Calculations on a (001)-oriented surface of karrooite (MgTi$_{2}$O$_{5}$) [Cmcm, #63] (d$_{slab}$ = 15.0 Å) with GGA-PBEsol yield an electron affinity (EA) of 3.89 eV.
With GGA-PBEsol, we obtain for orthorhombic Cd$_{3}$SeS$_{2}$(110) [Cmc2$_{1}$, #36] (d$_{slab}$ = 6.3 Å) an electron affinity (EA) of 4.06 eV.
With r²SCAN+D3(BJ), we obtain for cubic LiI(110) [Fm$\bar{3}$m, #225] (d$_{slab}$ = 17.0 Å) an electron affinity (EA) of 1.71 eV. In the lab, LiI (Fm-3m) shows an electron affinity of 1.4 eV.
Calculations on tetragonal YSc$_{2}$InN$_{4}$(100) [I4/mmm, #139] (d$_{slab}$ = 4.6 Å) with HSEsol yield an electron affinity (EA) of 2.00 eV.
Calculations on a 2D slab of orthorhombic WMoS$_{4}$ [Pmma, #51] (4L) with PBE0@PBE yield an electron affinity (EA) of 3.61 eV.
Calculations on the (010) surface of SnSiO4 [Cmmm] (6.5 Å film) with GGA-PBE yield an electron affinity (EA) of 5.99 eV.
Calculations on a 2D slab of AlGa$_{5}$Se$_{3}$S$_{3}$ with LDA (remark: doubtful) yield an electron affinity (EA) of 3.82 eV.
With GGA-PBEsol, we obtain for α-Ge(110) (film thickness: 8.0 Å, termination: H) an electron affinity (EA) of 3.52 eV.